Simulation summary

HfSnS4 [P3m1], zirconium-for-hafnium substitution (Zr(Hf)), 1/4 substitution
functional: rev-vdW-DF2
substitution energy: 0.05 eV

alpha-quartz SiO2 [P3121], Ga substituting for Si, 1 in 9
functional: r2SCAN+D3(BJ)
remark: doubtful: it includes the strain energy of another functional's geometry
substitution energy: 6.25 eV

ordered Zr0.25Ti0.75Si [Pm], hafnium-for-zirconium substitution (Hf(Zr)), 1/4 substitution
functional: LDA
substitution energy: 0.15 eV

TiP-type ZrAs, tin-for-arsenic substitution (Sn(As)) (site 2 of 2), 1/16 substitution
functional: PBE
substitution energy: 1.60 eV

ordered In0.25Ga0.75Se [P3m1], chlorine-for-selenium substitution (Cl(Se)) (site 3 of 4), 1/16 substitution
functional: PBE+D3(BJ)
substitution energy: 0.53 eV

ordered PbS0.5Se0.5 [R-3m], chlorine-for-selenium substitution (Cl(Se)), 1/7 substitution
functional: SevenNet-0 (machine-learned potential)
substitution energy: -0.90 eV

GaB2N3 [Imm2], sulfur-for-nitrogen substitution (S(N)) (3-fold site), 1/15 substitution
functional: rSCAN
remark: doubtful: it includes the strain energy of another functional's geometry
substitution energy: 4.79 eV

MoReS4 [P-1], phosphorus-for-sulfur substitution (P(S)) (site 3 of 4), 1/16 substitution
functional: LDA
remark: doubtful: it includes the strain energy of another functional's geometry
substitution energy: 0.55 eV

ordered InAs0.25P0.75 [P-43m], germanium-for-phosphorus substitution (Ge(P)), 1/12 substitution
functional: PET-MAD-S 1.6 (machine-learned potential)
substitution energy: 1.44 eV

NbMoS2Se2 [P3m1], chlorine-for-selenium substitution (Cl(Se)) (next to 3 Mo), 1/8 substitution
functional: rev-vdW-DF2
remark: doubtful: it includes the strain energy of another functional's geometry
substitution energy: 0.14 eV

Hg2ZnTe3 [C2], lithium-for-mercury substitution (Li(Hg)), 1/8 substitution
functional: r2SCAN+SOC
remark: doubtful: it includes the strain energy of another functional's geometry
substitution energy: -0.88 eV

ordered Sn0.2Ge0.2Si0.6 [R3m], indium-for-tin substitution (In(Sn)) (site 2 of 2), 1/6 substitution
functional: revPBE
remark: doubtful: it includes the strain energy of another functional's geometry
substitution energy: 0.41 eV

KLaTi2O6 [P4/mmm], Ca substituting for K, 1 in 4
functional: PBEsol
remark: doubtful: it includes the strain energy of another functional's geometry
substitution energy: -1.73 eV

W4Se5S3 [Cm], Bi substituting for S (site 1 of 3), 1 in 6
functional: SevenNet-0+D3(BJ) (machine-learned potential)
substitution energy: 2.03 eV

gahnite (ZnAl2O4), tin-for-aluminum substitution (Sn(Al)), 1/8 substitution
functional: r²SCAN
remark: doubtful
substitution energy: 7.15 eV

ordered Sn0.25Ge0.625Si0.125 [P3m1], antimony-for-silicon substitution (Sb(Si)), 1/4 substitution
functional: PBEsol
remark: doubtful
substitution energy: 0.25 eV

ordered Ge0.125Si0.875 [R3m], gallium-for-silicon substitution (Ga(Si)) (site 1 of 7), 1/28 substitution
functional: LAK
remark: doubtful: it includes the strain energy of another functional's geometry
substitution energy: 0.58 eV

AgNO2 [Imm2], S substituting for N, 1 in 8
functional: rVV10
substitution energy: -1.56 eV

zinc blende CdSe, chlorine-for-selenium substitution (Cl(Se)), 1/16 substitution
functional: MACE-MPA-0 (machine-learned potential)
substitution energy: -0.07 eV

CaHf2O5 [Cmcm], nitrogen-for-oxygen substitution (N(O)) (next to 2 Ca and 2 Hf), 1/20 substitution
functional: LDA
substitution energy: 5.97 eV

TaSi2 [P3212], germanium-for-silicon substitution (Ge(Si)), 1/18 substitution
functional: PET-MAD-S 1.6 (machine-learned potential)
substitution energy: 0.48 eV

CsBi2 [Fd-3m], antimony-for-bismuth substitution (Sb(Bi)), 1/16 substitution
functional: PBE
remark: doubtful: it includes the strain energy of another functional's geometry
substitution energy: 0.09 eV

CuPt-ordered In0.5Ga0.5Sb, tin-for-indium substitution (Sn(In)), 1/7 substitution
functional: PET-OMat-S (machine-learned potential)
substitution energy: 0.34 eV

orthorhombic Ba2SiO4, tin-for-silicon substitution (Sn(Si)), 1/4 substitution
functional: PBEsol
substitution energy: 5.69 eV

InGaO3 [Cm], arsenic-for-oxygen substitution (As(O)) (next to 2 Ga), 1/18 substitution
functional: PBE+D3(BJ)
remark: doubtful: it includes the strain energy of another functional's geometry
substitution energy: 4.74 eV

ordered Ge0.4Sn0.6 [C2/m], bismuth-for-germanium substitution (Bi(Ge)) (site 1 of 2), 1/12 substitution
functional: SevenNet-0 (machine-learned potential)
substitution energy: -0.04 eV

Cu2FeGeS4 [Fmm2], lithium-for-iron substitution (Li(Fe)), 1/4 substitution
functional: rSCAN
remark: doubtful: it includes the strain energy of another functional's geometry
substitution energy: -1.41 eV

defect chalcopyrite CdIn2Te4 [I-4], Sb substituting for Cd, 1 in 5
functional: PBEsol
remark: doubtful
substitution energy: 2.04 eV

RbLiO [P63/mmc], lead-for-lithium substitution (Pb(Li)), 1/8 substitution
functional: LDA
substitution energy: 3.36 eV

Sb6S2Se3Te4 [P1], arsenic-for-tellurium substitution (As(Te)) (site 4 of 4), 1/8 substitution
functional: PET-OMAD-S+D3(BJ) (machine-learned potential)
substitution energy: 0.32 eV

ordered W0.5Mo0.5Se0.75Te1.25 [Pm], bismuth-for-tellurium substitution (Bi(Te)) (site 3 of 5), 1/10 substitution
functional: PBE
remark: doubtful: it includes the strain energy of another functional's geometry
substitution energy: 1.18 eV

ordered Ge0.375Si0.625 [P1], indium-for-silicon substitution (In(Si)) (site 5 of 5), 1/20 substitution
functional: vdW-DF
remark: doubtful: it includes the strain energy of another functional's geometry
substitution energy: 1.39 eV